Simulation summary

When a FePdP(201) slab (Pnma) is calculated with DFT (r2SCAN), the E$_{vac}$ − E$_F$ is 4.6 eV.

We ran r2SCAN+rVV10 on a Ba$_2$Sb(101) slab (I4/mmm) and found that its E$_{vac}$ − E$_F$ is 2.4 eV.